First-principles data

Calculations on YScAlN3 (space group Cm, No. 8) (ε_[010] = +1%, uniaxial) with DFT (r2SCAN) yield a maximum first-shell bond length around aluminum of 2.205 Å and a mean transverse strain ε_trans of -0.285 %.

With WC, we obtain for BeCd2HgSe4 (space group Pmm2) a V/N of 25.1 Å³/atom.

Calculations on Rb3NiCrO4 (space group Cmcm, No. 63) with DFT (r2SCAN) yield a net spin moment of 0.33 μB per atom.

Calculations on WMoO4 (space group Cm) (at 4 GPa) with HSE06@PBE yield a computed E_g^dir of 2.099 eV.